According to DFT-LDA, PbZr2Ca2GeO10 in P1 has a formation enthalpy of -2.83 eV/atom.

At the r2SCAN meta-GGA level, AlYLa2O6 in R-3 shows a volume of 13.1 Å³ per atom.

According to r²SCAN+rVV10, CrCuCoS4 in P222 (remark: doubtful) has a DOS within ~0.4 eV of EF of 0.344 states/eV per atom, a spin polarisation of the electronic states near the Fermi level of -93.14 %, a highest Γ-point phonon frequency of the simulation cell of 475.1 cm^-1, a maximum local spin moment of 1.938 Bohr magnetons and an energy relative to the composition-weighted average of Cu2CrS4 and Co2CrS4 in their P-42m forms of -18.30 meV/atom.

At the MACE-MPA-0 (machine-learned potential) level, HgZnTe2 in R3m shows a frequency of the lowest Γ-point optical mode (negative values denote imaginary frequencies) of 22.36 cm^-1.

According to r2SCAN meta-GGA, Zn3Sr2Ge in Pmm2 has a DOS within ~0.2 eV of EF of 0.475 states/eV per atom, an intraband plasma frequency ωp (isotropic average) of 4.000 eV and an orientation-averaged ρλ product of 19.25 10⁻¹⁶ Ω m².

At the HISS+SOC level, In4NSbPAs in Cm (+1.5% uniaxial strain along [010], other dimensions held) shows an elastic strain energy of 2.203 meV/atom and a uniaxial stress (+ tensile, − compressive) of 1.912 GPa.

According to MACE-MPA-0 (machine-learned potential), MgZnSn2O6 in R3 has an elastic tensor component C44 of 43.05 GPa, a νH of 0.326, a polycrystalline P-wave velocity of 6.131 km/s, a vt (polycrystal) of 3.113 km/s and an elastic Debye temperature θD of 456.3 K.

At the HSE06 hybrid DFT level, Cu2PdCa in R3m shows a DOS within ~0.2 eV of EF of 0.308 states/eV per atom and a ⟨vF⟩ of 8.662 10⁵ m/s.

According to PBEsol+SOC, Pb4GaZnCo6 in P6/mmm has a calculated bandgap energy of 0.00 eV.

At the r²SCAN+D3(BJ) level, AgNCO in P2_1/m (biaxially strained by +2% in the (001) plane, cell otherwise fixed) shows a frequency of the lowest Γ-point optical mode (negative values denote imaginary frequencies) of 34.67 cm^-1.

At the r²SCAN+SOC level, Ag2Pt3PdS6 in C2/m (remark: doubtful) shows an electron effective mass of 0.27 m_0.

According to PET-MAD-S 1.6 (machine-learned potential), AlGa2N2As in P3m1 has a Hill-averaged shear modulus GH of 58.71 GPa, a Young's modulus (Voigt–Reuss–Hill average) of 153.4 GPa, an elastic tensor component C11 of 197.4 GPa, an elastic tensor component C12 of 89.19 GPa, an elastic tensor component C13 of 93.52 GPa and an elastic tensor component C33 of 245.7 GPa.

At the DFT (PBEsol) level, AuCaF5 in P-1 (remark: doubtful) shows an electron effective mass of 3.70 m_0.

According to SOGGA, Al2In2N3As in Pm (-1% isotropic strain within the (001) plane) has a DOS within ~0.2 eV of EF of 0.130 states/eV per atom, an elastic strain energy of 2.135 meV/atom and a direction-averaged in-plane stress σip (positive for tension) of -2.153 GPa.

According to DFT (PBEsol), LuSbO3 in R3m has a Hill-averaged shear modulus GH of 27.43 GPa, a Young's modulus (Voigt–Reuss–Hill average) of 73.44 GPa, a highest Γ-point phonon frequency of the simulation cell of 704.5 cm^-1, a νH of 0.339, a polycrystalline P-wave velocity of 4.032 km/s and a vt (polycrystal) of 1.991 km/s.

At the HSE06 hybrid DFT level, AlPdRh2 in I4/mmm shows a calculated bandgap energy of 0.00 eV.

At the DFT (PBEsol) level, CuNi2Hf in P4/mmm shows an elastic tensor component C13 of 110.8 GPa, an elastic tensor component C33 of 343.5 GPa, an elastic tensor component C44 of 74.62 GPa, an intraband plasma frequency ωp (isotropic average) of 4.465 eV, a free-carrier plasma energy in the ab plane of 5.014 eV and an intraband plasma frequency ωp (E ∥ c) of 3.087 eV.

At the r²SCAN+SOC level, Bi2Sn2NaK in P4mm shows a volume of 37.8 Å³ per atom.

At the DFT (PBEsol) level, Mg4SSeTe2 in Cm shows a static k value of 7.8.

At the r2SCAN meta-GGA level, K3LuBi2O8 in P-3m1 shows an electron effective mass of 0.42 m_0.

According to r2SCAN meta-GGA, SrInClBr2 in P21/m (+2.4% biaxial strain in the (001) plane) has a calculated bandgap energy of 3.34 eV.

According to r2SCAN meta-GGA, In2CdSiO6 in R3 (at the lattice parameters of ZnIn2SiO6) has a frequency of the lowest Γ-point optical mode (negative values denote imaginary frequencies) of 123.1 cm^-1, an average high-frequency dielectric constant of 4.034, a zero-frequency electronic refractive index (directional average) of 2.008 and a birefringence n∥ − n⊥ relative to the optic axis of -0.064.

According to r2SCAN meta-GGA, ScMgNO in Pmma has a static k value of 14.6.

According to r2SCAN meta-GGA, CdRh3 in P6_3/mmc has a phonon-limited in-plane resistivity ρab at 300 K of 22.13 μΩ·cm, a phonon-limited electrical resistivity ρc at 300 K of 35.69 μΩ·cm, an electron-phonon mass enhancement parameter λ of 0.422 and a conduction-electron mean free path at 300 K of 4.360 nm.